formula & symmetry & functional & remark & result \\
\hline
Cs2NaAlBrF5 & I4mm & hybrid DFT (HSE06) & - & hole eff. mass (directional harmonic avg.) 1.020 m₀ \\
CsMgBeCl5 & P1 & LDA+SOC & doubtful & hole eff. mass (directional harmonic avg.) 2.051 m₀ \\
IrSF & P3m1 & vdW-DF-C09 & - & hole eff. mass (directional harmonic avg.) 0.648 m₀; shear modulus (VRH average) 43.68 GPa; VRH Young's modulus 111.3 GPa; C11 234.2 GPa; C12 79.18 GPa \\
InGa3BP5 & R3m & optPBE-vdW & doubtful: the gap is so narrow that the bands may be inverted & hole eff. mass (directional harmonic avg.) 0.248 m₀ \\
lead metatantalate & P4/mmm & DFT-PBEsol & doubtful & hole eff. mass (directional harmonic avg.) 1.209 m₀ \\
Pb2AlTaO6 & P4/mmm & DFT (r2SCAN) & - & hole eff. mass (directional harmonic avg.) 0.507 m₀ \\
MgTl2O2 & R-3m & OFR2 & - & hole eff. mass (directional harmonic avg.) 0.649 m₀ \\
Mg4ZnS5 & R3m & DFT-PBEsol & - & hole eff. mass (directional harmonic avg.) 0.625 m₀; shear modulus (VRH average) 20.10 GPa; VRH Young's modulus 54.32 GPa; C11 94.60 GPa; C12 46.28 GPa \\